DFT results

In3Al2AsSb4 [R3m], +1% biaxial strain in the (10-10) plane | GGA-PBEsol | strain perpendicular to the (101̄0) plane: -0.798 %
Cd₂C₃ [C2/m] | r²SCAN | mean distance between the cadmium site and the 6 closest atoms: 2.515 Å
ordered AlP₀.₈As₀.₂ [I4̄] | GGA-PBEsol (remark: without LO-TO splitting) | highest optical phonon frequency at Γ: 431 cm⁻¹
Zr2CO [R-3m], -0.5% uniaxial strain along [0001] | GGA-PBEsol | resistivity–mean free path product in the basal plane: 8.842 10⁻¹⁶ Ω m² | bulk resistivity × MFP, c direction: 21.96 10⁻¹⁶ Ω m² | strain energy Es: 0.238 meV/atom | σ_uniaxial (tensile > 0): -1.197 GPa
Sr₂AgAuNi₂Si₄ [C222] | GGA-PBEsol (remark: without LO-TO splitting) | highest optical phonon frequency at Γ: 345 cm⁻¹
NiCu₇ [Fm3̄m] | r²SCAN+rVV10 | formation energy from the elements: 0.01 eV per atom
Be2Al2Si2P3N3 [P1] | r²SCAN (remark: doubtful: differences from other cells or methods may come from unequal k-meshes, smearings or other settings) | static dielectric constant: 12.9
MnSi2 [P4/mmm] | HSE | elastic tensor component C13: 91.72 GPa | elastic tensor component C33: 449.8 GPa | elastic tensor component C44: 138.7 GPa | max. atomic spin moment ms: 1.053 Bohr magnetons | VRH Poisson's ratio: 0.296 | polycrystalline longitudinal sound velocity: 7.983 km/s
ZrVSe2Te2 [P2/m] | r²SCAN+rVV10 | ρ: 5.990 g/cm³ | mean NN distance: 2.657 Å | a-axis length: 6.414 Å | lattice parameter b: 3.696 Å | c lattice constant: 6.500 Å | conventional-cell β: 92.41 deg
Sc₂TiZn [P4/mmm] | HSE | volume per atom: 19.9 Å3/atom
ordered Hf₀.₅Ti₁.₅N [Amm2] | r²SCAN | electronic DOS in a window of about ±0.2 eV centered on the Fermi energy: 0.445 states/eV per atom
InAl3AsBi3 [Amm2], on the lattice of InAl3AsSb3 | PBEsol+SOC | lowest q = 0 optical phonon frequency ν_opt (minus sign if imaginary): 19.75 cm⁻¹
CdZn₄Se₄Te [R3m], (112̄0) in-plane biaxial strain of +1.6%, no out-of-plane cell relaxation | HSE | computed minimum direct band gap: 0.525 eV | strain energy Es: 5.166 meV/atom | mean in-plane normal stress in the tension-positive convention: 1.972 GPa
ZrIrCoAl [F4̄3m], (001) in-plane biaxial strain of +2.4%, no out-of-plane cell relaxation | vdW-DF-cx | electronic DOS in a window of about ±0.2 eV centered on the Fermi energy: 0.372 states/eV per atom | average Fermi velocity: 3.673 10⁵ m/s | spin polarization ratio near the Fermi energy: 68.34 % | max. atomic spin moment ms: 0.990 Bohr magnetons | strain energy Es: 21.44 meV/atom | mean in-plane normal stress in the tension-positive convention: 9.234 GPa
Mg₂HfZrRh₄ [P4/mmm] | LDA | volume per atom: 15.3 Å3/atom
LiLaSn2O6 [R3] | HSE | computed bandgap: 4.05 eV